DFT results

γ-Co2Zn11, neutral cobalt-site vacancy (VCo), Co-rich by r2SCAN meta-GGA -> defect formation enthalpy ΔHf 0.77 eV
MgCd4S5 (I-4), neutral cadmium-site vacancy (VCd), Cd-rich by r2SCAN+rVV10 -> defect formation enthalpy ΔHf 4.42 eV
Zr5Sn3P (P63/mcm), neutral Zr vacancy, site 4d at 1/3 2/3 0, Zr-rich by r2SCAN meta-GGA -> defect formation enthalpy ΔHf 2.64 eV
Sr6YAl(BO3)6 (R-3), neutral oxygen-site vacancy (VO), site 18f at 0.03 0.87 0.15, O-rich by r2SCAN meta-GGA -> defect formation enthalpy ΔHf 6.61 eV
Mg2Mn3ScS8 (C2/m), neutral S vacancy, site 4i at 0.24 0 0.22, S-rich by r2SCAN meta-GGA -> defect formation enthalpy ΔHf 0.87 eV
AgZn2AlSe4 (I-42m), neutral silver-site vacancy (VAg), Ag-rich by r2SCAN meta-GGA -> defect formation enthalpy ΔHf 1.03 eV
BaSb2F12 (P-1), neutral F vacancy, site 2i at 0.24 0.4 0.55, F-rich by r2SCAN+rVV10 -> defect formation enthalpy ΔHf 3.90 eV
layered perovskite Ca3Ti2O7, neutral titanium-site vacancy (VTi), Ti-rich by r2SCAN meta-GGA -> defect formation enthalpy ΔHf 14.01 eV
Y4MnOSe6 (P63mc), neutral yttrium-site vacancy (VY), site 2b at 1/3 2/3 0, Y-rich by r2SCAN meta-GGA -> defect formation enthalpy ΔHf 6.63 eV
SrAg5 (P6/mmm), neutral strontium-site vacancy (VSr), Sr-rich by r2SCAN meta-GGA -> defect formation enthalpy ΔHf 2.48 eV
Y8SiTe3Se3 (R-3m), neutral tellurium-site vacancy (VTe), Te-rich by r2SCAN+rVV10 -> defect formation enthalpy ΔHf 4.02 eV
La2RuAgN (P4/mmm), neutral Ru vacancy, Ru-rich by r2SCAN meta-GGA -> defect formation enthalpy ΔHf 2.07 eV
Ca3Si2O7 (Ima2), neutral calcium-site vacancy (VCa), site 8c at 0.17 0.5 0.52, Ca-rich by r2SCAN meta-GGA -> defect formation enthalpy ΔHf 10.52 eV
infinite-layer SrCuO2 (P4/mmm), neutral strontium-site vacancy (VSr), Sr-rich by r2SCAN meta-GGA -> defect formation enthalpy ΔHf 7.80 eV
HfSnS3 (Pnma), neutral Sn vacancy, Sn-rich by r2SCAN+rVV10 -> defect formation enthalpy ΔHf 2.59 eV
Sc2Ni2Si3 (Cmcm), neutral Ni vacancy, Ni-rich by r2SCAN meta-GGA -> defect formation enthalpy ΔHf 2.05 eV